DFT results

When ordered Ga0.25Al0.75P (P-43m, No. 215) is calculated with HSE06 hybrid DFT, the theoretical energy band gap is 2.31 eV.